Computed values

Task: estimate the r²SCAN with HSE06 band edges result for a P vacancy in trilithium heptaphosphide (Li3P7) (P2_12_12_1) (at (0.03, 0.94, 0.57), Wyckoff 4a) (remark: further charges may be stable).
Answer: (+/−) level relative to the valence band maximum 1.27 eV, (+/−) level's depth below the conduction band minimum 1.27 eV, (−/2−) level relative to the valence band maximum 1.69 eV, (−/2−) level's depth below the conduction band minimum 0.85 eV, (2−/3−) level relative to the valence band maximum 2.20 eV and (2−/3−) level's depth below the conduction band minimum 0.34 eV

Task: estimate the r2SCAN result for a (100) slab of silver(I) tetrafluoroborate (AgBF4) (Pnma) (terminated by F over Ag, from the bulk band edges).
Answer: E_vac − E_VBM 7.17 eV